{"formula": "clean Mo(110)", "case": "surface Mo atom (bonded to H and 10 Mo, and to C and Al of the adsorbate; 0.1 Å above the adsorbate-free surface's top heavy atom; one of 3 alike) beside intact adsorbed AlEt3, adsorbed at a surface density of 0.89 × 10¹⁴ per cm²", "xc": "r²SCAN on r²SCAN+rVV10 geometries", "remark": "at best metastable, as a reacted form is lower", "atoms-in-molecules (AIM) charge on Mo in the ground state [e]": -0.08, "QTAIM charge of Mo in the presence of the core hole, including the hole's charge [e]": -0.52}
{"formula": "zinc blende GaSb", "sg": "F-43m", "case": "point defect F_Sb", "xc": "DD-RSH-CAM", "most positive stable charge [e]": 0.00, "lowest stable net charge [e]": -2}
{"formula": "interstitial H in amorphous In-Ga-Zn-O with an In:Ga:Zn atomic ratio of 2:2:1", "case": "independent structural model 5 with 168 atoms", "xc": "HISS + transition-state theory with r²SCAN prefactors", "remark": "a learned potential made the glass; the activation energy is too high, to judge by measurements", "log10 of the defect diffusion coefficient in cm²/s for charge state +1 at 100 °C": -20.5, "log10 of the defect diffusion coefficient in cm²/s for charge state +1 at 200 °C": -16.4, "log10 of the defect diffusion coefficient in cm²/s for charge state +1 at 300 °C": -13.6, "log10 of the defect diffusion coefficient in cm²/s for charge state +1 at 400 °C": -11.7}
{"formula": "InGaZnO4 (amorphous, quench rate = 3 K/ps)", "case": "O atom (neighbours Ga at 1.84 Å (which has 4 O), Ga at 1.87 Å (4 O), Zn at 1.97 Å (4 O)), sample 4, generated by quenching, no defect introduced, smeared by 1 eV, energy axis anchored to the peak position measured for ZnO", "xc": "r²SCAN with half a core hole", "remark": "not checked against measurements; a learned potential made the glass", "O K-edge absorption cross section at the 1st of 2 peaks [Mb]": 1.19, "O K-edge XANES peak height (absolute cross section, 2nd of 2 peaks) [Mb]": 0.65}